Calculated properties

Compound, Method, Remark, ΔH_rxn(298 K) [eV]
reaction Ni(EtCp)2(g) + 2 CH3OH(g) → Ni(s) + 2 HCHO(g) + 7 C2H2(g) + 4 H2(g), ωB97M-V with measured sublimation enthalpies, this method missed its lab check, 16.93